Task: estimate the r2SCAN+rVV10 result for BiNNi$_3$ (space group Cmcm) (remark: the magnetic order is undecided).
Answer: largest local moment 0.16 μ_B, volume magnetization μ$_{0M}$ 0.03 T, Fermi-level spin polarization magnitude 27 % and energy of the lowest non-ferromagnetic order relative to the ferromagnetic state 2 meV per magnetic atom

Q: What does r2SCAN give for SrCuF4 (space group I4/mcm)?
A: The largest local moment is 0.76 μ_B, the volume magnetization μ$_{0M}$ is 0.00 T and the energy of the lowest non-ferromagnetic order relative to the ferromagnetic state is -1 meV per magnetic atom.

Q: What does r2SCAN+rVV10 give for Ir$_2$O$_7$V (space group P2$_1$/c) (remark: the magnetic order is undecided)?
A: The largest local moment is 0.12 μ_B, the volume magnetization μ$_{0M}$ is 0.04 T, the Fermi-level spin polarization magnitude is 3 % and the energy of the lowest non-ferromagnetic order relative to the ferromagnetic state is 2 meV per magnetic atom.

Q: What does r2SCAN+U give for OTi (space group P$\bar{6}$2m)?
A: The largest local moment is 0.56 μ_B, the volume magnetization μ$_{0M}$ is 0.00 T, the Fermi-level spin polarization magnitude is 0.00 % and the energy of the lowest non-ferromagnetic order relative to the ferromagnetic state is -23 meV per magnetic atom.

Q: What does r2SCAN give for Al$_8$Cr$_2$Fe$_2$Y (space group Fmmm)?
A: The largest local moment is 2.85 μ_B, the volume magnetization μ$_{0M}$ is 0.23 T, the Fermi-level spin polarization magnitude is 20 % and the energy of the lowest non-ferromagnetic order relative to the ferromagnetic state is -130 meV per magnetic atom.

Q: What does r2SCAN give for CaSc$_5$V$_3$ (space group P6$_3$/mcm)?
A: The largest local moment is 2.78 μ_B, the volume magnetization μ$_{0M}$ is 0.00 T, the Fermi-level spin polarization magnitude is 0.00 % and the energy of the lowest non-ferromagnetic order relative to the ferromagnetic state is -325 meV per magnetic atom.

Q: What does r2SCAN give for BCoNb (space group Cmcm)?
A: The largest local moment is 1.49 μ_B, the volume magnetization μ$_{0M}$ is 0.45 T, the Fermi-level spin polarization magnitude is 53 % and the energy of the lowest non-ferromagnetic order relative to the ferromagnetic state is 11 meV per magnetic atom.

Q: What does PBEsol give for Co$_4$Pd$_6$Pt$_4$Zn (space group I4/mmm) (remark: the magnetic order is undecided)?
A: The largest local moment is 1.89 μ_B, the volume magnetization μ$_{0M}$ is 0.53 T, the Fermi-level spin polarization magnitude is 38 % and the energy of the lowest non-ferromagnetic order relative to the ferromagnetic state is 1 meV per magnetic atom.